First-principles data

Ordered Sn-for-Si substitution (1 per 16 Si sites) in silicon (Fd-3m, No. 227) (F-43m Si15Sn cell, zero net charge, (111)[11-2] shear deformation with all other strains free to relax) was studied in DFT-r2SCAN, where its strain normal to the shear plane at 21% shear strain equals 0.1 %, its strain normal to the shear plane at 24.5% shear strain equals -0.1 %, its strain normal to the shear plane at 28% shear strain equals -0.3 %, its strain normal to the shear plane at 31.5% shear strain equals -0.6 %, its strain normal to the shear plane at 35% shear strain equals -1.1 % and its strain normal to the shear plane at 38.5% shear strain equals -1.4 %.
Within DFT-r2SCAN, Ga2O3 (C2/m) (β-gallia-type structure, axes b < c < a, β = 104°, in shear on (001) along [010], other stresses relaxed) is found to have a strain normal to the shear plane at 14% shear strain of 0.2 %.
An ordered alloy with Ca on 1 of 8 Al sites in AlN (P63mc) (wurtzite structure, neutral Al7CaN8 cell of symmetry Cm, in shear on (10-10) along [-12-10], other stresses relaxed) was studied in DFT-r2SCAN (remark: the cell distorts with no load, and only one orientation of that was followed), where its strain normal to the shear plane at 21% shear strain equals 3.1 %, its strain normal to the shear plane at 21.9% shear strain equals 3.2 %, its strain normal to the shear plane at 22.8% shear strain equals 3.3 % and its strain normal to the shear plane at 24.5% shear strain equals 3.0 %.
Within DFT-r2SCAN, SiC (F-43m) (in shear on (111) along [-1-12], other stresses relaxed) is found to have a strain normal to the shear plane at 1.4% shear strain of 0.0 %, a strain normal to the shear plane at 3.5% shear strain of 0.0 %, a strain normal to the shear plane at 7% shear strain of 0.1 %, a strain normal to the shear plane at 10.5% shear strain of 0.3 %, a strain normal to the shear plane at 14% shear strain of 0.6 % and a strain normal to the shear plane at 17.5% shear strain of 1.0 %.
gallium nitride (P63mc, No. 186) (WZ, (0001)[2-1-10] shear loading, other σij = 0) was studied in DFT-r2SCAN, where its strain normal to the shear plane at 1.4% shear strain equals 0.0 %, its strain normal to the shear plane at 3.5% shear strain equals 0.0 %, its strain normal to the shear plane at 7% shear strain equals 0.1 %, its strain normal to the shear plane at 10.5% shear strain equals 0.2 %, its strain normal to the shear plane at 14% shear strain equals 0.3 % and its strain normal to the shear plane at 17.5% shear strain equals 0.4 %.
Within DFT-r2SCAN, aluminum oxide (R-3c, No. 167) (corundum structure, (0001)[1-100] shear, all other stress components relaxed) is found to have a strain normal to the shear plane at 1.4% shear strain of 0.0 %, a strain normal to the shear plane at 3.5% shear strain of 0.1 %, a strain normal to the shear plane at 7% shear strain of 0.3 %, a strain normal to the shear plane at 10.5% shear strain of 0.6 %, a strain normal to the shear plane at 14% shear strain of 1.2 % and a strain normal to the shear plane at 17.5% shear strain of 2.0 %.
Within DFT-r2SCAN, hafnia (P21/c, No. 14) (baddeleyite structure, a < b < c, β = 100°, (110)[00-1] shear, all other stress components relaxed) is found to have a strain normal to the shear plane at 12.2% shear strain of 0.0 %.
gallium arsenide (F-43m, No. 216) ((100) biaxial tension, equal in-plane strains, zero out-of-plane normal stress) was studied in DFT-r2SCAN, where its εzz at εxx = εyy = 0.8% equals -0.7 %, its εzz at εxx = εyy = 2% equals -1.7 %, its εzz at εxx = εyy = 4% equals -3.5 %, its εzz at εxx = εyy = 6% equals -5.3 %, its εzz at εxx = εyy = 8% equals -7.3 % and its εzz at εxx = εyy = 10% equals -9.3 %.
Within DFT-r2SCAN, ruthenium (P63/mmc, No. 194) ((10-10)[-12-10] shear loading, all other σij = 0) (remark: past the first instability in r2SCAN) is found to have a strain normal to the shear plane at 14% shear strain of 2.3 %, a strain normal to the shear plane at 17.5% shear strain of 3.6 %, a strain normal to the shear plane at 19.2% shear strain of 4.3 % and a strain normal to the shear plane at 21% shear strain of 5.2 %.